Compound & Symmetry & Theory & Result \\
\hline
Ru$_2$Er$_3$Ge$_3$ & Cmcm, orthorhombic & DFT-r2SCAN & free-carrier plasma frequency 2.21 eV; square root of the mean-square Fermi velocity 3.13 ×10⁵ m/s; bulk resistivity × electron mean free path 33.5 ×10⁻¹⁶ Ω m²; lowest plasma frequency ω$_p$ 1.75 eV; maximum plasma frequency 2.84 eV; ρλ product along the best axis 21.8 ×10⁻¹⁶ Ω m² \\
AuPdSr$_6$ & R-3, rhombohedral & DFT-r2SCAN & free-carrier plasma frequency 2.19 eV; square root of the mean-square Fermi velocity 3.51 ×10⁵ m/s; bulk resistivity × electron mean free path 39.6 ×10⁻¹⁶ Ω m²; lowest plasma frequency ω$_p$ 2.15 eV; maximum plasma frequency 2.21 eV; ρλ product along the best axis 39.3 ×10⁻¹⁶ Ω m² \\
Ga$_2$RhHf & Cmcm, orthorhombic & DFT-r2SCAN & free-carrier plasma frequency 4.21 eV; square root of the mean-square Fermi velocity 5.29 ×10⁵ m/s; bulk resistivity × electron mean free path 16.0 ×10⁻¹⁶ Ω m²; lowest plasma frequency ω$_p$ 3.27 eV; maximum plasma frequency 4.96 eV; ρλ product along the best axis 11.3 ×10⁻¹⁶ Ω m² \\
PbCo$_6$Y$_{12}$ & Im-3, cubic & DFT-r2SCAN & free-carrier plasma frequency 0.93 eV; square root of the mean-square Fermi velocity 1.28 ×10⁵ m/s; bulk resistivity × electron mean free path 81.3 ×10⁻¹⁶ Ω m²; spin polarization of the current 35 % \\
ZnRhY$_2$ & Amm2, orthorhombic & DFT-r2SCAN & free-carrier plasma frequency 3.30 eV; square root of the mean-square Fermi velocity 3.68 ×10⁵ m/s; bulk resistivity × electron mean free path 18.9 ×10⁻¹⁶ Ω m²; lowest plasma frequency ω$_p$ 2.80 eV; maximum plasma frequency 3.52 eV; ρλ product along the best axis 15.4 ×10⁻¹⁶ Ω m² \\
Sr4Mg3In & P4/mmm & DFT-r2SCAN & free-carrier plasma frequency 4.08 eV; square root of the mean-square Fermi velocity 5.41 ×10⁵ m/s; bulk resistivity × electron mean free path 17.4 ×10⁻¹⁶ Ω m²; lowest plasma frequency ω$_p$ 3.69 eV; maximum plasma frequency 4.26 eV; ρλ product along the best axis 16.0 ×10⁻¹⁶ Ω m² \\
GeV$_2$S$_4$ & C2/m, monoclinic & DFT-r2SCAN & free-carrier plasma frequency 1.04 eV; square root of the mean-square Fermi velocity 2.41 ×10⁵ m/s; bulk resistivity × electron mean free path 124 ×10⁻¹⁶ Ω m²; lowest plasma frequency ω$_p$ 0.59 eV; maximum plasma frequency 1.32 eV; ρλ product along the best axis 71.7 ×10⁻¹⁶ Ω m² \\
Au$_2$PtY & Cmcm, orthorhombic & DFT-r2SCAN & free-carrier plasma frequency 4.29 eV; square root of the mean-square Fermi velocity 6.83 ×10⁵ m/s; bulk resistivity × electron mean free path 19.0 ×10⁻¹⁶ Ω m²; lowest plasma frequency ω$_p$ 2.84 eV; maximum plasma frequency 5.51 eV; ρλ product along the best axis 12.7 ×10⁻¹⁶ Ω m² \\
SnRhAcO$_6$ & P-31c, trigonal & DFT-r2SCAN & free-carrier plasma frequency 0.38 eV; square root of the mean-square Fermi velocity 0.82 ×10⁵ m/s; bulk resistivity × electron mean free path 306 ×10⁻¹⁶ Ω m²; lowest plasma frequency ω$_p$ 0.36 eV; maximum plasma frequency 0.39 eV; ρλ product along the best axis 295 ×10⁻¹⁶ Ω m² \\
Y2NiGe4 & Amm2 & DFT-r2SCAN & free-carrier plasma frequency 4.28 eV; square root of the mean-square Fermi velocity 6.59 ×10⁵ m/s; bulk resistivity × electron mean free path 18.7 ×10⁻¹⁶ Ω m²; lowest plasma frequency ω$_p$ 2.93 eV; maximum plasma frequency 4.93 eV; ρλ product along the best axis 14.7 ×10⁻¹⁶ Ω m² \\
Zr6RhSn2 & P-62m & DFT-r2SCAN & free-carrier plasma frequency 3.72 eV; square root of the mean-square Fermi velocity 3.54 ×10⁵ m/s; bulk resistivity × electron mean free path 13.5 ×10⁻¹⁶ Ω m²; lowest plasma frequency ω$_p$ 2.26 eV; maximum plasma frequency 5.60 eV; ρλ product along the best axis 6.41 ×10⁻¹⁶ Ω m² \\
Ta4FeGe & P4/mcc & DFT-r2SCAN & free-carrier plasma frequency 1.72 eV; square root of the mean-square Fermi velocity 1.83 ×10⁵ m/s; bulk resistivity × electron mean free path 34.8 ×10⁻¹⁶ Ω m²; lowest plasma frequency ω$_p$ 1.65 eV; maximum plasma frequency 1.84 eV; ρλ product along the best axis 33.1 ×10⁻¹⁶ Ω m² \\
Zn$_8$Pt$_2$Ni & Immm, orthorhombic & DFT-r2SCAN & free-carrier plasma frequency 5.80 eV; square root of the mean-square Fermi velocity 8.36 ×10⁵ m/s; bulk resistivity × electron mean free path 12.9 ×10⁻¹⁶ Ω m²; lowest plasma frequency ω$_p$ 4.60 eV; maximum plasma frequency 6.57 eV; ρλ product along the best axis 10.4 ×10⁻¹⁶ Ω m² \\
Zn$_9$Cu$_2$La$_3$ & Immm, orthorhombic & DFT-r2SCAN & free-carrier plasma frequency 2.89 eV; square root of the mean-square Fermi velocity 3.46 ×10⁵ m/s; bulk resistivity × electron mean free path 22.2 ×10⁻¹⁶ Ω m²; lowest plasma frequency ω$_p$ 2.55 eV; maximum plasma frequency 3.41 eV; ρλ product along the best axis 17.0 ×10⁻¹⁶ Ω m² \\
PdCo$_2$Ti$_2$ & P4/mbm, tetragonal & DFT-r2SCAN & free-carrier plasma frequency 2.29 eV; square root of the mean-square Fermi velocity 2.33 ×10⁵ m/s; bulk resistivity × electron mean free path 23.7 ×10⁻¹⁶ Ω m²; lowest plasma frequency ω$_p$ 2.27 eV; maximum plasma frequency 2.31 eV; ρλ product along the best axis 23.2 ×10⁻¹⁶ Ω m² \\
Sn$_3$GaMg$_4$ & Pmm2, orthorhombic & DFT-r2SCAN & free-carrier plasma frequency 4.88 eV; square root of the mean-square Fermi velocity 7.74 ×10⁵ m/s; bulk resistivity × electron mean free path 17.3 ×10⁻¹⁶ Ω m²; lowest plasma frequency ω$_p$ 4.51 eV; maximum plasma frequency 5.52 eV; ρλ product along the best axis 14.8 ×10⁻¹⁶ Ω m² \\
Y3Cu4Ga4 & Immm & DFT-r2SCAN & free-carrier plasma frequency 3.78 eV; square root of the mean-square Fermi velocity 3.66 ×10⁵ m/s; bulk resistivity × electron mean free path 13.7 ×10⁻¹⁶ Ω m²; lowest plasma frequency ω$_p$ 3.60 eV; maximum plasma frequency 4.01 eV; ρλ product along the best axis 12.1 ×10⁻¹⁶ Ω m² \\
AuCuSi & F-43m, cubic & DFT-r2SCAN & free-carrier plasma frequency 8.92 eV; square root of the mean-square Fermi velocity 11.7 ×10⁵ m/s; bulk resistivity × electron mean free path 7.33 ×10⁻¹⁶ Ω m² \\
ZnAuAg$_2$Mg$_2$Sc$_2$ & P-4m2, tetragonal & DFT-r2SCAN & free-carrier plasma frequency 4.99 eV; square root of the mean-square Fermi velocity 5.58 ×10⁵ m/s; bulk resistivity × electron mean free path 11.9 ×10⁻¹⁶ Ω m²; lowest plasma frequency ω$_p$ 4.89 eV; maximum plasma frequency 5.04 eV; ρλ product along the best axis 11.6 ×10⁻¹⁶ Ω m² \\
AgNiY$_4$ & F-43m, cubic & DFT-r2SCAN & free-carrier plasma frequency 1.00 eV; square root of the mean-square Fermi velocity 1.05 ×10⁵ m/s; bulk resistivity × electron mean free path 57.4 ×10⁻¹⁶ Ω m² \\
FeGdC$_2$ & Amm2, orthorhombic & DFT-r2SCAN & free-carrier plasma frequency 0.70 eV; square root of the mean-square Fermi velocity 1.68 ×10⁵ m/s; bulk resistivity × electron mean free path 184 ×10⁻¹⁶ Ω m²; lowest plasma frequency ω$_p$ 0.53 eV; maximum plasma frequency 0.80 eV; ρλ product along the best axis 141 ×10⁻¹⁶ Ω m² \\
NbPt12Zn3 & P4/mmm & DFT-r2SCAN & free-carrier plasma frequency 4.08 eV; square root of the mean-square Fermi velocity 3.65 ×10⁵ m/s; bulk resistivity × electron mean free path 11.7 ×10⁻¹⁶ Ω m²; lowest plasma frequency ω$_p$ 3.17 eV; maximum plasma frequency 4.46 eV; ρλ product along the best axis 9.87 ×10⁻¹⁶ Ω m² \\
Al$_3$Au$_9$Sr & C2/m, monoclinic & DFT-r2SCAN & free-carrier plasma frequency 4.87 eV; square root of the mean-square Fermi velocity 7.52 ×10⁵ m/s; bulk resistivity × electron mean free path 16.7 ×10⁻¹⁶ Ω m²; lowest plasma frequency ω$_p$ 4.53 eV; maximum plasma frequency 5.05 eV; ρλ product along the best axis 15.6 ×10⁻¹⁶ Ω m² \\
PrVGe3 & P63/mmc & DFT-r2SCAN & free-carrier plasma frequency 0.81 eV; square root of the mean-square Fermi velocity 1.95 ×10⁵ m/s; bulk resistivity × electron mean free path 171 ×10⁻¹⁶ Ω m²; lowest plasma frequency ω$_p$ 0.79 eV; maximum plasma frequency 0.82 eV; ρλ product along the best axis 160 ×10⁻¹⁶ Ω m² \\
Sn$_3$GaPt$_4$Y$_2$ & P-4m2, tetragonal & DFT-r2SCAN & free-carrier plasma frequency 4.68 eV; square root of the mean-square Fermi velocity 6.01 ×10⁵ m/s; bulk resistivity × electron mean free path 14.1 ×10⁻¹⁶ Ω m²; lowest plasma frequency ω$_p$ 3.41 eV; maximum plasma frequency 5.20 eV; ρλ product along the best axis 11.5 ×10⁻¹⁶ Ω m² \\
AlPdY$_6$ & I4/mmm, tetragonal & DFT-r2SCAN & free-carrier plasma frequency 2.04 eV; square root of the mean-square Fermi velocity 2.42 ×10⁵ m/s; bulk resistivity × electron mean free path 32.9 ×10⁻¹⁶ Ω m²; lowest plasma frequency ω$_p$ 1.20 eV; maximum plasma frequency 2.36 eV; ρλ product along the best axis 26.4 ×10⁻¹⁶ Ω m² \\
Rh2PdSi & P4/mmm & DFT-r2SCAN & free-carrier plasma frequency 5.89 eV; square root of the mean-square Fermi velocity 4.97 ×10⁵ m/s; bulk resistivity × electron mean free path 7.61 ×10⁻¹⁶ Ω m²; lowest plasma frequency ω$_p$ 3.65 eV; maximum plasma frequency 6.73 eV; ρλ product along the best axis 5.84 ×10⁻¹⁶ Ω m² \\
Ni$_4$EuB & P6/mmm, hexagonal & DFT-r2SCAN & free-carrier plasma frequency 2.73 eV; square root of the mean-square Fermi velocity 1.84 ×10⁵ m/s; bulk resistivity × electron mean free path 16.7 ×10⁻¹⁶ Ω m²; lowest plasma frequency ω$_p$ 2.20 eV; maximum plasma frequency 3.56 eV; ρλ product along the best axis 11.5 ×10⁻¹⁶ Ω m² \\
CrCoTe$_4$ & P2/m, monoclinic & r2SCAN+rVV10 & free-carrier plasma frequency 3.19 eV; square root of the mean-square Fermi velocity 4.33 ×10⁵ m/s; bulk resistivity × electron mean free path 22.7 ×10⁻¹⁶ Ω m²; lowest plasma frequency ω$_p$ 2.05 eV; maximum plasma frequency 4.10 eV; ρλ product along the best axis 13.9 ×10⁻¹⁶ Ω m² \\
Ni$_6$MgLa$_{12}$ & Im-3, cubic & DFT-r2SCAN & free-carrier plasma frequency 2.26 eV; square root of the mean-square Fermi velocity 2.41 ×10⁵ m/s; bulk resistivity × electron mean free path 24.7 ×10⁻¹⁶ Ω m² \\
In$_2$RhHf$_6$ & P-62m, hexagonal & DFT-r2SCAN & free-carrier plasma frequency 3.45 eV; square root of the mean-square Fermi velocity 3.18 ×10⁵ m/s; bulk resistivity × electron mean free path 14.6 ×10⁻¹⁶ Ω m²; lowest plasma frequency ω$_p$ 1.94 eV; maximum plasma frequency 5.31 eV; ρλ product along the best axis 7.03 ×10⁻¹⁶ Ω m² \\
YbTiP$_2$O$_8$ & C2/m, monoclinic & r2SCAN+U & free-carrier plasma frequency 0.48 eV; square root of the mean-square Fermi velocity 0.60 ×10⁵ m/s; bulk resistivity × electron mean free path 145 ×10⁻¹⁶ Ω m²; lowest plasma frequency ω$_p$ 0.06 eV; maximum plasma frequency 0.71 eV; ρλ product along the best axis 64.2 ×10⁻¹⁶ Ω m² \\